Computed values

gas-phase ion-pair formation e⁻ + NMe2 → MeN=CH2⁺ + H⁻ + e⁻, parent molecule: dimethylaminyl radical; PBE0-D3(BJ)//ωB97X-D3(BJ) (remark: not checked against measurements); thermochemical reaction threshold ΔE(0 K): 9.80 eV
otherwise bare β2(2×4)-reconstructed GaAs(001) surface, reaction C2H5* → H* + C2H4(g) (β-hydride elimination; the group's β H atom goes to a surface Ga atom that is bonded to its site) at the two atoms of one dimer (As-C2H5 and bare As), top-layer dimer, 2.55 nm² cell; HSE06-D3(BJ)//r²SCAN+rVV10 (remark: not checked against measurements); reaction energy ΔE$_r$ to the isolated products: 1.63 eV; energy of reaction to the adsorbed products (desorption not included): 1.41 eV; E$_{des}$ (product): 0.22 eV
decomposition of surface-bound CH$_2$NH to surface-bound CH$_2$N and hydrogen adatom on Mo(321); harmonic transition-state theory on optB88-vdW//rev-vdW-DF2 (remark: the same calculation in rev-vdW-DF2 missed its lab check on barriers); base-10 logarithm of the forward reaction rate constant in s⁻¹ at 200 °C: 4.4; base-10 logarithm of the forward reaction rate constant in s⁻¹ at 300 °C: 5.9; base-10 logarithm of the forward reaction rate constant in s⁻¹ at 400 °C: 7.0; log10 of the reverse rate constant in s⁻¹ at 300 °C, per site at unit coverages: -2.4; log10 of the reaction probability per gas-surface collision at 300 °C: 0.0
L11 PtCu (R$\bar{3}$m); PBEsol + Boltzmann transport with electron-phonon scattering (remark: the same calculation in r2SCAN missed its lab check on Hall coefficients for a constant mean free path; so anisotropic that a polycrystal's value can lie far from the mean); weak-field ordinary Hall coefficient at 295 K with the magnetic field along the a axis: 0.261 ×10⁻¹⁰ m³/C; low-field ordinary R$_H$ (295 K, H ∥ c): 1.73 ×10⁻¹⁰ m³/C; 295 K ordinary Hall coeff. (low field, avg. over directions, − for electrons, + for holes): 0.752 ×10⁻¹⁰ m³/C; phonon-limited μ$_H$ at 295 K (from directional averages): 24 cm² V⁻¹ s⁻¹
clean (100)-oriented TiN surface, F atom (bonded to Ti of the surface; one of 2 alike) of reacted F2 (split into 2 × F (on Ti)), coverage 0.86 × 10¹⁴ cm⁻²; PBEsol ΔSCF on r²SCAN+rVV10 geometries (remark: its lab check passed, but had no case like this; other products may be lower); F 1s core-level binding energy relative to E$_F$ (calibrated against one experimental peak): 683.84 eV
β-Ga$_2$O$_3$ (C2/m), Si–vacancy complex ($\mathrm{Si_{Ga}}$–$\mathrm{V_{Ga}}$), minimum-energy geometry along the jump path; DFT-PBEsol (remark: depends on the cell's size; a rival form or path lies close; not checked against measurements); relaxation volume ΔV$_{rel}$ of the -2 charge state, Fermi energy at the valence band edge: -4.1 Å^3; relaxation volume of the defect with charge -2, electron chemical potential at the CBM: -18.7 Å^3
Y,Ta-codoped polar orthorhombic Hf$_{0.5}$Zr$_{0.5}$O$_2$ (Pca2₁) with 12.5% Y and 12.5% Ta on the cation sites, unstressed, one Hf$_{12}$Zr$_{12}$Y$_4$Ta$_4$O$_{64}$ special quasi-random structure, single-domain, long axis labelled 1, positive 3 along the polarization relative to the fluorite parent phase; r²SCAN+rVV10 (remark: not checked against measurements); piezoelectric tensor component d$_{33}$: -2.8 pm/V; piezoelectric tensor component d$_{31}$: -3.7 pm/V; piezoelectric tensor component d$_{32}$: -2.2 pm/V; piezoelectric tensor component d$_{15}$: -3.2 pm/V; piezoelectric tensor component d$_{24}$: 8.1 pm/V; d$_{33}$,f of a substrate-clamped film along the c axis: -4.62 pm/V
polar orthorhombic ZrO$_2$ (space group Pca2_1) with compensating V_O on 3.12% of O sites and La on 12.5% of cation sites, the dopants filling adjacent cation planes normal to the b axis in turn, unclamped Zr$_{28}$La$_4$O$_{62}$ supercell, homogeneous polarization inversion via centrosymmetric Pbcm, O shifting across the cation planes; r²SCAN+rVV10 (remark: includes an atom's hop to another site); saddle-point volume per cation site: 34.80 Å^3; calculated band gap (at the transition state): 3.7 eV
Si DB (Si_3 back-bonded) near SiO$_2$/Si$_{0.75}$Ge$_{0.25}$(001), with Si$_{0.75}$Ge$_{0.25}$ strained to Si, 0.8 Å into the Si0.75Ge0.25 from interface 2, total charge 0, reaction: Si• + HF → Si-F + H; HISS (remark: one path at one site in one model; the released atom ends up bonded, not free; the products have a lower arrangement; not checked against measurements); reverse barrier: 1.57 eV; ΔE$_{rxn}$: -0.32 eV
hydrolytic P–O bond scission of PH(O)(OCH$_2$CH$_3$)-OCH$_2$CH$_3$ by H$_3$O⁺ in aqueous acid, 3 added explicit waters, c(etchant) = 1 mol/L, along the associative path; ωB97M-V/SMD//B3LYP-D4 (remark: this method missed its lab check; the change with temperature is unreliable; a lower path may exist; probably too high, as the hydronium must stay beside the bond); ΔG‡ at 80 °C (maximum rise in G from the reactants or any prior minimum): 126.9 kJ mol⁻¹; log₁₀(k$_{TST}$/s⁻¹) per bond (80 °C, [etchant] = 1 M): -5.9; ΔG‡ at 160 °C (maximum rise in G from the reactants or any prior minimum): 141.3 kJ mol⁻¹; log₁₀(k$_{TST}$/s⁻¹) per bond (160 °C, [etchant] = 1 M): -4.1
gas-phase reaction SnMe3(NiPr2) → SnMe3(NHiPr) + propene; ωB97M-V//PBE0-D3(BJ) (remark: not checked against measurements); enthalpy of activation, ΔH‡, at T = 298 K for one step: 249.8 kJ mol⁻¹; Gibbs activation energy of the one-step reaction at 298 K and 1 bar: 253 kJ mol⁻¹; Gibbs activation energy of the one-step reaction at 500 K and 1 bar: 254 kJ mol⁻¹; Gibbs activation energy of the one-step reaction at 700 K and 1 bar: 255 kJ mol⁻¹
wurtzite Al0.67Sc0.33N with In on 12.5% of the cation sites, stress-free, one quasi-random Al26Sc16In6N48 cell, single domain; DFT-r2SCAN (remark: the same calculation in r2SCAN+rVV10 missed its lab check); piezoelectric tensor component d$_{33}$: 19.1 pm/V; piezoelectric tensor component d$_{31}$: -7.1 pm/V; piezoelectric tensor component d$_{15}$: -2.8 pm/V; d$_{33}$,f of a substrate-clamped film along the c axis: 10.64 pm/V